First-principles data

## I-42d AgInTe2(110) on P-4m2 HgCdTe2(100) [zincblende (110)], fit 2
r²SCAN+rVV10 results
work of separation: 0.73 J/m²
shortest distance across: 2.78 Å
interface dipole: 0.19 eV

## NbB₂ (0001) [P6/mmm]/LiRhO₂ (0001) [R3̄m] interface
r²SCAN+rVV10 results
remark: this method failed a lab check: work of separation
work of separation: 1.49 J/m²